First-principles data

HSE06 run on 4H-SiC [P63mc, #186], fluorine–arsenic complex (FC–AsSi), in its lowest form at each charge (remark: not checked against measurements) finished: V_rel (q = +2, EF = VBM) = 7.3 Å³, defect relaxation volume in charge state +2 at EF = E_CBM = 8.0 Å³, rate of change of the formation energy with equibiaxial tensile strain in (001), charge +2, Fermi level at the top of the valence band = -305 meV/%, minimum ∂E_form/∂ε over orientations, uniaxial tension along [100] with lateral relaxation, charge state +2, Fermi level at Ev = -162 meV/%, strain coefficient of the formation energy (tension positive) for uniaxial loading along [100] with free lateral relaxation, most positive over orientations, charge +2, Fermi level at EV = -38 meV/%
r²SCAN run on polar o-phase of ZrO2 (Pca2₁), clamped to the polar phase's (001) plane at +3% biaxial strain, in its own lowest orientation (remark: not checked against measurements) finished: total energy relative to the ferroelectric orthorhombic (Pca2_1) film = -19.7 meV per formula unit
transition-state theory on HSE06-D3(BJ)//r2SCAN+rVV10 run on Cu2O(100) with 5.6 bridging OH per nm² (a model of copper's native oxide), dicarbonyl(methylcyclopentadienyl)(nitrosyl)molybdenum adsorbed, 1.43 nm² cell, gas at 10 Pa (remark: not checked against measurements) finished: lg θeq for molecular adsorption at 250 °C, with no reactions considered = -5.0
B3LYP-D4/C-PCM run on third transition state in the aqueous cleavage of the Si-N bond of Si(OSi(OH)3)(OH)2-NHSiH3 (a cluster model of nitride with silica on it) by HF2⁻, 3 further explicit waters, etchant at 1 mol/L, associative path; at this point: Si-N breaks finished: Si-N bond distance (bond to the leaving group) = 2.475 Å, imaginary frequency magnitude = 144 cm^-1
HSE06 on r2SCAN+rVV10 geometries run on vacuum-separated Hf0.5Zr0.5O2 (110) slab containing 6 cation planes and constructed from the tetragonal structure (space group P42/nmc), indexed on a 3.6 × 3.6 × 5.2 Å cell, Hf and Zr in alternate planes, with 3 H2O taken up on each face per 26 Å² cell (remark: not checked against measurements) finished: energy with respect to the bulk monoclinic (P21/c) phase and isolated H2O at 0 K = 19.8 meV per cation, ΔE_bulk of the parent phase relative to the m-phase (P21/c) = 124.8 meV per cation
HSE06 run on monoclinic HfO2, iridium atom occupying a hafnium lattice site (IrHf) (remark: a charge may not be stable; the carriers may be the host's own) finished: highest thermodynamically stable charge state = 3 e
r2SCAN with HSE06 band edges run on YAG (Al5Y3O12), arsenic atom occupying an aluminum lattice site (AsAl), on the 16a site with 6 O neighbours at a mean 1.92 Å (remark: the host's gap may be too narrow) finished: (2+/0) thermodynamic transition level above the valence band edge = 3.54 eV, (2+/0) thermodynamic transition level below the conduction band edge = 2.71 eV
binary-encounter-Bethe (BEB) theory on Hartree-Fock orbitals with an ωB97M-V threshold run on gaseous [NbCl5]2, name: niobium pentachloride dimer (remark: not checked against measurements; Hartree-Fock's electronic state may differ from DFT's) finished: electron-impact ionisation rate coefficient for Maxwellian electrons at kT = 2 eV = 4.6e-16 m³/s, electron-impact ionisation rate coefficient for Maxwellian electrons at kT = 3 eV = 5e-15 m³/s, electron-impact ionisation rate coefficient for Maxwellian electrons at kT = 5 eV = 4e-14 m³/s, electron-impact ionisation rate coefficient for Maxwellian electrons at kT = 10 eV = 2.3e-13 m³/s
r2SCAN+rVV10 run on (0001) surface of β-Si3N4 bearing 6.0 NH2 and 6.0 NH per square nanometer, gain peak (mostly the scissor of NH2 bonded to Hf and Si; the lower in wavenumber of 2 such) in the infrared difference spectrum (after less before, reacting groups only, field normal to the surface, 20 cm-1 line width) of the step N-H* + Hf(OMe)4 → N-Hf(OMe)3* + MeOH, 1.5 nm² cell (remark: such values missed their lab check in r2SCAN+rVV10; the product may have lower forms) finished: harmonic frequency = 1554 cm^-1
r²SCAN run on tetragonal (P42/nmc) HfO2:La with La at a cation-site fraction of 6.25% and compensating V_O at an O-site fraction of 1.56%, clamped to the polar phase's (001) plane at -2% biaxial strain, in its own lowest orientation, one quasi-random Hf30La2O63 cell (remark: not checked against measurements; the tetragonal cell is distorted, and is tetragonal only on average) finished: pseudocubic lattice parameter, shortest axis = 4.956 Å, length of the middle pseudocubic axis = 5.175 Å, long-axis lattice parameter of the pseudocubic cell = 5.253 Å
rev-vdW-DF2 run on reaction Ni(CH3N(CH2)CH2CH(CH3)O)(dmap)* → Ni(dmap)* + CH3N(CH2)CH2CH(CH3)O* on Ni-terminated δ-Ni2Si(100) (axes b < a < c), dmap: 1-dimethylamino-2-propoxide (remark: this method missed its lab check; the saddle has no imaginary mode on a rigid slab) finished: ETS − EIS, with the adsorbed reactant as initial state = 0.75 eV
HSE06 at r2SCAN's lattice run on alpha-quartz SiO2 [P3221, #154], lithium–aluminum complex (Li_i–Al_Si), charge 0, C2 symmetry, local vibrational mode: the only one, mostly of atoms other than the defect's Al, in a phonon gap (remark: its lab check passed, but had no case like this) finished: harmonic vibrational frequency = 1027 cm^-1
PBEsol ΔSCF on r2SCAN+rVV10 geometries run on Mo(110) with half a monolayer of O adsorbed at three-fold hollows in a (2×1) pattern, surface Mo atom (bonded to 2 O and 10 Mo, and to C of the adsorbate; 1.2 Å below the adsorbate-free surface's top heavy atom) beside reacted W(CO)6 (split into C5O5W (on Mo and O) and CO (on Mo)), coverage 0.89 per nm² (remark: its lab check passed, but had no case like this; other products may be lower) finished: Mo 3d5/2 core-level binding energy relative to EF (calibrated against one experimental peak) = 228.15 eV, Mo 3d5/2 binding energy shift relative to the substrate peak = 0.26 eV
r2SCAN+rVV10 run on a-Al2O3 slab with 7.2 surface OH per nm², reaction O-H* + AlMe2(OiPr) → O-AlMe2* + iPrOH (AlMe2(OiPr) = isopropoxodimethylaluminium) at a full inhibitor layer of acetic acid (bound by AcOH + OH* → C2H3O2* + H2O; 5.4 per nm²), 1.11 nm² cell (remark: not checked against measurements; one patch of a glass that a learned potential made; the reference layer relaxed to a lower form; the slab has a lower form) finished: saddle-point energy relative to the isolated reactants = 0.79 eV, ETS − EIS, with the adsorbed state as initial state (IS) = 2.31 eV, increase in TS energy caused by the inhibitor, relative to the uninhibited surface, each at its best site = 3.20 eV, adsorbed-product state energy with respect to the isolated reactants = 0.40 eV, net reaction energy with reactants and products at infinite separation = 0.37 eV
HSE06 on r2SCAN geometries run on amorphous In-Zn oxide (In:Zn = 5:1), O atom (bonded to 3 In; 3.79 Å from the defect) at an O vacancy holding one H (charge -1; as H on metal; the missing O was bonded to 3 In; nearest metals In at 1.9 Å, In at 2.0 Å, In at 2.4 Å, In at 2.7 Å and Zn at 4.0 Å) (remark: such values missed their lab check; a learned potential made the glass; the structure isn't a minimum in HSE06; it may ionize in a larger cell; metals trap two of the electrons, and in HSE06 such forms are almost never as stable as charge +1) finished: oxygen-17 quadrupolar coupling C_Q = 7.63 MHz
scalar-relativistic r2SCAN run on isolated system of one neutral potassium atom and one neutral silver atom, lowest electronic state found, the interaction energy over the bare nuclei's repulsion (remark: not checked against measurements) finished: screening function φ(0.25 Å) = 0.182, screening function φ(0.3 Å) = 0.145, screening function φ(0.35 Å) = 0.115, screening function φ(0.4 Å) = 0.0920, screening function φ(0.45 Å) = 0.0748, screening function φ(0.5 Å) = 0.0616
PBE0-D3(BJ) run on the gas-phase reaction InH2Me → InH2 + Me (remark: not checked against measurements) finished: ΔH_diss(298 K) of the bond = 260.9 kJ/mol, entropy of reaction, ΔS_rxn (T = 298 K, P = 1 bar) = 138 J/(mol K)
PBEsol run on [111] asymmetric tilt GB, 33.3°, (-1 7 -6)/(-2 3 -1), in fcc Ir (remark: not checked against measurements) finished: grain boundary energy = 2.1 J/m²
rev-vdW-DF2 run on CoSi2(110) slab with one P atom substituted at the Co site 3.8 Å below its Co/Si-terminated surface finished: perpendicular height of phosphorus measured from the outermost atoms of the clean surface = -3.72 Å, P displacement from the ideal lattice site = 0.08 Å, shortest P–Si distance = 2.46 Å, Bader effective charge of P = -1.39 e, maximum atomic displacement d_max in the host = 0.29 Å
harmonic transition-state theory on rev-vdW-DF2 run on reaction Ti(CH3)* + H* → Ti* + CH4* on Si-terminated C49-TiSi2(021) (axes a < c < b) (remark: this method missed its lab check on barriers; the saddle is only one stage's, and another may be higher; DFT didn't follow the whole path) finished: base-10 logarithm of the per-site forward rate constant in s⁻¹ at 200 °C and unit coverages = 4.2, base-10 logarithm of the per-site forward rate constant in s⁻¹ at 300 °C and unit coverages = 6.0, base-10 logarithm of the per-site forward rate constant in s⁻¹ at 400 °C and unit coverages = 7.2, log10 of the reverse rate constant in s⁻¹ at 300 °C, per site at unit coverages = 5.8
r2SCAN+rVV10//rev-vdW-DF2 run on the reaction Rh(MeCp)* + O* → Rh* + cyclo[C(CH3)(O)CHCHCHCH]* on Rh(111) (remark: this method puts whole depositions too far uphill; the slab's lower magnetic state isn't used) finished: reaction energy with each species adsorbed separately = 1.16 eV
HSE06 run on a Si vacancy near the interface of SiO2 on Si(001) (model 3), 4.8 Å into the Si from interface 2, at a site bonded to 4 Si, Fermi level at the VBM of Si, against Si (remark: one site in one model; the defect moves or rebonds away from this site; not checked against measurements) finished: formation energy, charge state -1 = 3.86 eV
ωB97M-V//r2SCAN+rVV10 run on H2O2 adsorbed on Si(100)-(2×1), with one F on each dimer atom, coverage 0.85 per nm², intact (remark: not checked against measurements; at best metastable, as a reacted form is lower in r2SCAN+rVV10) finished: E_ads (negative for stable adsorption) = -0.51 eV
ωB97M-V/SMD//B3LYP-D4 run on aqueous cleavage of the Si-F bond of Si(OSiH3)3-F (a cluster model of fluorinated SiO2) by water (helped by F⁻), 3 further explicit waters, etchant at 1 mol/L, associative path (remark: this method missed its lab check) finished: overall free-energy barrier ΔG‡ (25 °C, largest climb from the reactants or any earlier minimum, even an off-pathway one) = 54.6 kJ/mol, log10 of the per-bond transition state theory rate in s⁻¹ at 25 °C in 1 M etchant = 3.2, decimal logarithm of the second-order Eyring rate coefficient per bond in dm³ mol⁻¹ s⁻¹ at 25 °C and infinite dilution = 3.7
r2SCAN+rVV10 run on TiN(100) (clean surface), tetrakis(dimethylamido)zirconium adsorbed on a full inhibitor layer of bis(dimethylamino)dimethylsilane (bound by SiMe2(NMe2)2 → SiC4H12N* + C2H6N*; 1.1 per nm²), 1.78 nm² cell finished: d(Zr_mol···H_inh), shortest = 2.95 Å, height of the precursor's Zr relative to the undisturbed layer's topmost non-H atom = 3.0 Å, Bader net charge of the adsorbate = 0.00 e
LDA run on TiO2:La (rutile, 2 La_Ti + 1 V_O in 8 f.u.), lowest arrangement found, (101) film clamped to the lattice of SnO2, space group P1, the ideal rutile cell's axes (remark: the same calculation in PBEsol on the r2SCAN+rVV10 structure missed its lab check; the rutile cell is probably only metastable; the rutile cell is partly reconstructed; for one orientation of the dopants) finished: optical relative permittivity parallel to a = 5.20, high-frequency dielectric constant along b = 5.08, cc component of the high-frequency dielectric tensor ε∞ = 5.55
transition-state theory with Eckart tunneling on PBE0-D3(BJ)//ωB97X-D3(BJ) run on ligand redistribution MoF6(g) + AlH3(g) → MoHF5(g) + AlH2F(g) (remark: not checked against measurements; overstated, as the saddle lies below the reactants) finished: log10(k∞/cm³ molecule⁻¹ s⁻¹) at 100 °C = -12.0, log10(k∞/cm³ molecule⁻¹ s⁻¹) at 200 °C = -12.1, log10(k∞/cm³ molecule⁻¹ s⁻¹) at 300 °C = -12.1, log10(k∞/cm³ molecule⁻¹ s⁻¹) at 400 °C = -12.1
r²SCAN run on hexagonal La2O3, aluminum atom occupying a lanthanum lattice site (AlLa), in its lowest form at each charge (remark: not checked against measurements) finished: (1+/0) thermodynamic transition level above the valence band edge = 0.08 eV, shift per unit pressure of the (+1/0) defect level measured from the valence band edge, ET − EV = 0 meV/GPa, linear pressure coefficient of E_CBM − ε(+1/0) = 2 meV/GPa
PBEsol run on Mo2OsB2 [Pnnm], r2SCAN structure, axes c < a < b finished: G/A (ballistic) across (111) = 0.671 ×10¹⁵ S/m²
HSE06 ΔSCF run on Al2O3 on Al0.25Ga0.75N(0001), Ga atom (bonded to 3 N at 2.02 to 2.04 Å and 1 Al at 2.61 Å; 1.5 Å from the defect's centre; 0.7 Å into the Al0.25Ga0.75N from the interface at the Ga face (0001) of Al0.25Ga0.75N) at an O vacancy (charge 0; 0.8 Å into the amorphous Al2O3 from the interface at the Ga face (0001) of Al0.25Ga0.75N) in a stack (remark: atoms' shifts narrowly missed their lab check; one small model of the interface; the glass has partly ordered) finished: ΔEB(Ga 2p) relative to the same atom in the defect-free system = -0.54 eV
r²SCAN run on a-In-Zn-O (cation ratio In:Zn = 2:1), In atom (neighbours O at 2.07, 2.07, 2.11, 2.16 and 2.36 Å; nearest metal Zn at 3.11 Å; 2.34 Å from the defect) at an O vacancy (charge +2; the missing O was bonded to 4 In; nearest metals In at 2.0 Å, In at 2.1 Å, In at 2.3 Å, In at 2.6 Å and In at 3.4 Å) (remark: not checked against measurements; a learned potential made the glass; without the cell's charged background, about 0.2 eV higher per unit of positive charge; with the core hole its sign may differ) finished: initial-state In 1s core-level binding energy shift relative to the In average in the defect-free film = 0.25 eV, initial-state indium 1s core-electron binding energy minus that of the same atom without the defect = 0.49 eV
r²SCAN run on RhSi [P213], free-standing 0.59 nm diameter [100] nanowire, 10 atoms per repeat, as Rh5Si5 (remark: this method missed its lab check on elements' work functions; partly reconstructed from the ideal cut) finished: work function = 4.75 eV